DFT results

According to PET-OMAD-S (machine-learned potential), a neutral Sn-on-Ca antisite (Sn_Ca) in trigonal Ca6 O1 Sn2 (No. 164) (27-atom cell, from the pure elements) has an energy of formation of 0.33 eV.

At the r2SCAN level, a rhombohedral B2 P1 Sb1(11-20) slab (No. 160) (8.6 Å film) shows a conduction band minimum below the vacuum level of 4.69 eV.

According to rev-vdW-DF2, a substitutional In impurity at the Si site (In_Si) in tetragonal Ga1 Pd2 Si1 Sr1 (No. 129) (1 in 8) has a density of states within about 0.4 eV of the Fermi energy of 0.518 states/eV per atom.

At the PET-OMat-S+D3(BJ) (machine-learned potential) level, monoclinic Cs1 Rb1 S4 Sb2 (No. 5) (remark: without LO-TO splitting) shows a highest-frequency Γ mode without LO–TO splitting of 332 cm-1.

According to rVV10, a sheet of PbAt2 (P63mc) (1 layer) has a cleavage energy E_cl of 0.29 J/m².

At the r2SCAN level, a substitutional Ni impurity at the Co site (Ni_Co) (next to 6 Co) in trigonal Co7 Cu1 Ta3 Ti1 (No. 156) (1 in 21) (remark: doubtful) shows a density of states within about 0.4 eV of the Fermi energy of 1.026 states/eV per atom, a degree of spin polarisation around E_F of -6.18 %, a M_tot per cell of 30.61 Bohr magnetons and a largest atomic spin magnetic moment of 1.637 Bohr magnetons.

According to LAK, a neutral Cu-on-In antisite in ScCu2InO4 (R-3m) (32-atom cell) has a largest atomic spin magnetic moment of 0.843 Bohr magnetons.

At the MACE-MPA-0 (machine-learned potential) level, an orthorhombic K3 Nb1 O2 S2(110) slab (No. 42) (17.2 Å film) shows a γ_surf of 0.28 J/m².

According to HISS, a tetragonal ordered Mg0.2Zn0.8Rh(110) slab (No. 123) (8.5 Å film) (remark: doubtful) has a density of states within about 0.2 eV of the Fermi energy of 0.320 states/eV per atom.

At the HSE06 level, a substitutional Cr impurity at the Al site (Cr_Al) in hexagonal AlB2 (aluminum diboride) (No. 191) (4.17% Cr) shows a density of states within about 0.4 eV of the Fermi energy of 0.117 states/eV per atom.

At the PBEsol level, a neutral Ge-on-Si antisite (Ge_Si) (site 1 of 6) in trigonal C2 Ge2 Si3 Sn1 (No. 156) (48-atom cell) shows a density of states within about 0.4 eV of the Fermi energy of 0.145 states/eV per atom.

According to r2SCAN, a (11-20) surface slab of La1 P2 Sc1 (about 12 Å thick (on the ordered crystal's own axes), with Lu for the outermost La) has a density of states within about 0.2 eV of the Fermi energy of 0.260 states/eV per atom.